Simulation summary

| formula | space group | system | method | remark | result |
|---|---|---|---|---|---|
| HfSn2S6 | C2/m | sheet, 2 layers | PBE+D3(BJ) | - | E_vac − E_CBM 5.60 eV |
| trigonal PbSiC2 | P3m1 | (11-20)-oriented surface, 3.4 Å thick film | PBE | - | calculated E_g (direct) 0.889 eV |
| W4Mo | C2/m | (110) surface, 4.2 Å film | PBE | - | D(E) averaged from about 0.2 eV below to about 0.2 eV above E_F 1.015 states/eV per atom |
| MgAg | R-3m | - | PET-MAD-S 1.6 (machine-learned potential) | - | elastic stiffness constant C44 22.90 GPa; ν_VRH 0.349; polycrystalline longitudinal elastic wave velocity v_l 3.638 km s⁻¹; isotropic aggregate V_S 1.754 km s⁻¹; θ_D^el 220.9 K |
| monoclinic ordered Hf0.5Zr0.25Ti0.25O2 | P2 | neutral Ti antisite on the Hf site (Ti(Hf)) (site 2 of 2), pure-element reservoirs, 36-atom supercell | revTPSS | doubtful: it includes the strain energy of another functional's geometry | E_f 1.58 eV |
| tetragonal PdPb2 | I4/mcm | - | PBE | - | D(E) averaged from about 0.4 eV below to about 0.4 eV above E_F 0.490 states/eV per atom |
| tetragonal SrCdF4 | P4/mmm | - | r2SCAN | - | volume 14.5 Å^3/atom |
| orthorhombic GeSe | - | atomically thin sheet, number of layers: 2 | LDA | - | energy of cleavage 0.43 J m-2 |
| monoclinic ordered Ti0.5Zr0.5Te2 | P2/m | atomically thin sheet, number of layers: 2 | rev-vdW-DF2 | doubtful: the k-mesh, or the interpolation on it, may be too coarse | D(E) averaged from about 0.2 eV below to about 0.2 eV above E_F 0.327 states/eV per atom |
| CdGa2GeN4 | I-4 | Hg substituting for Cd, under +1.5% of biaxial strain in the (001) plane, 1 in 4 | PBEsol | - | unit-cell edge length a 4.660 Å; c lattice constant 9.103 Å; average nearest-neighbor distance at the 4-coordinate dopant site 2.243 Å; relative change in mean atomic volume 0.287 % |
| CrCo | - | film with its surfaces parallel to the (110) planes, parent-cubic {100} orientation, with a thickness of about 9 Å | PBE | - | D(E) averaged from about 0.2 eV below to about 0.2 eV above E_F 1.286 states/eV per atom |
| orthorhombic ScGe | Cmcm | (001)-oriented surface, 16.8 Å thick film | LDA | doubtful: it includes the strain energy of another functional's geometry | surface energy γ 1.56 J m-2 |
| tetragonal Sc2Hf2CuAg3 | I4mm | - | PBE | doubtful: it includes the strain energy of another functional's geometry | enthalpy of mixing ΔH_mix from the P4/mmm end members ScHfCu2 and ScHfAg2 13.15 meV per atom |
| rocksalt ZrN | Fm-3m | (001)-oriented surface, 9.2 Å thick film | PBE | - | surface energy γ 1.44 J m-2 |
| rhombohedral ZnIn2S4 | - | atomically thin sheet, number of layers: 2 | PET-MAD-S 1.6+D3(BJ) (machine-learned potential) | - | energy of cleavage 0.60 J m-2 |
| rhombohedral Ag2Cu2Al | R3m | (11-20)-oriented surface, 4.2 Å thick film | PBEsol | - | surface energy γ 1.34 J m-2 |
| rhombohedral GeSb2Se4 | R3m | neutral Sb-site vacancy (V(Sb)) (site 1 of 2), 28 atoms per supercell | rev-vdW-DF2 | - | calculated occupied-unoccupied gap 0.000 eV |
| tetragonal SnSi2Ge3 | I-4m2 | (100)-oriented surface, 8.1-Å-thick slab passivated with hydrogen | PBEsol | - | VBM depth below vacuum 4.35 eV |
| trigonal In2AlN3 | P3m1 | neutral In-site vacancy (V(In)) (site 1 of 2), 24 atoms per supercell | PBE | - | total magnetization of the cell 3 μ_B; maximum spin magnetic moment on a single atom 0.247 μ_B |
| In2GaAs3 | P3m1 | (11-20) surface, 4.2 Å film | r2SCAN | doubtful: it includes the strain energy of another functional's geometry | surface energy γ 0.46 J m-2 |
| tetragonal LaPd2Sb2 | P4/nmm | (100)-oriented surface, 4.6 Å thick film | rev-vdW-DF2 | - | work function φ 4.31 eV |
| hexagonal Nb4C2PS | P-6m2 | - | PBE | without LO-TO splitting | top zone-centre optical mode 615 cm⁻¹ |
| LiPt | - | film with its surfaces parallel to the (11-20) planes, about 8 Å thick, with gold in place of the outermost lithium | PBE | - | average distance from each atom to its closest neighbor 2.572 Å; distance between the outermost atomic planes 7.386 Å; shortest interatomic distance between a substituted site and the remainder of the film 2.640 Å |
| orthorhombic HfSnO4 | Cmmm | Bi substituting for Sn (Bi(Sn)), +3% biaxial strain in the (001) plane ({001} in the parent tetragonal cell), 1/4 doping | PBEsol | doubtful | total magnetization of the cell 0.182 μ_B; maximum spin magnetic moment on a single atom 0.035 μ_B |
| rock-salt YBi | Fm-3m | neutral Bi vacancy, 32-atom cell, Y-rich | PBE | doubtful | E_f 1.03 eV |
| Sb2Se3 | - | Ge substituting for Sb (Ge(Sb)) (6-fold site) in a sheet, with 4.17% germanium | PW91 | - | VBM depth below vacuum 5.11 eV |
| rhombohedral ordered PbS0.2Se0.4Te0.4 | R3m | (010)-oriented surface, 8.8 Å thick film | PBEsol | - | E_vac − E_CBM 3.78 eV |
| monoclinic Al5InN6 | C2/m | (010)-oriented surface, 4.4 Å thick film | PBE | doubtful: it includes the strain energy of another functional's geometry | surface energy γ 3.47 J m-2 |
| HfTi3N4 | Cmmm | Zr substituting for Ti (site 1 of 2), 1 in 12 | PBEsol | - | D(E) averaged from about 0.4 eV below to about 0.4 eV above E_F 0.397 states/eV per atom |
| cubic FeCoMn2 | F-43m | - | PBE | - | calculated band gap 0.00 eV |
| kyanite (Al2SiO5) | P-1 | neutral Al-on-Si antisite (site 1 of 2), 32-atom cell | r2SCAN | - | total magnetization of the cell 1 μ_B; maximum spin magnetic moment on a single atom 0.289 μ_B |
| InGaAlSb3 | P3m1 | neutral Sb vacancy (next to 3 Ga and 1 In), 24-atom cell, from the pure elements | r2SCAN | doubtful | E_f 2.79 eV |